Calculated properties

Compound & Theory & Energy relative to the starting structure [eV] \\
\hline
Si: the Si(001) surface with 1 B and 1 C added, structure d35f0c & PBEsol & -0.50 \\